DFT results

With DFT-r2SCAN, we obtain for BiRh3O6 in #65 (remark: without LO-TO splitting) a top zone-centre optical mode of 665 cm-1.
With r2SCAN+rVV10, we obtain for Tl3TaSe4 in #217 a vibrational free energy at 50 K of 14 meV atom⁻¹, a vibrational free energy at 100 K of 3 meV atom⁻¹, a vibrational free energy at 200 K of -35 meV atom⁻¹, a vibrational free energy at 298 K of -85 meV atom⁻¹, a vibrational free energy at 600 K of -281 meV atom⁻¹ and a vibrational free energy at 1000 K of -600 meV atom⁻¹.
With DFT-r2SCAN, we obtain for Ba2SnS3F2 in Pnma (remark: without LO-TO splitting) a top zone-centre optical mode of 420 cm-1.
Calculations on CaNi2P2 in #139 with DFT-r2SCAN yield a Drude plasma frequency of 4.7 eV, a vF,rms of 0.54 ×10⁶ m/s, a logarithmic moment ωln of the Eliashberg function of 22 meV, an Allen–Dynes root-mean-square phonon frequency ω2 of 27 meV, an electron-phonon coupling constant λ times mean square phonon energy of 200 meV² and a phonon energy at which the cumulative electron-phonon coupling λ(ω) reaches half its total of 19 meV.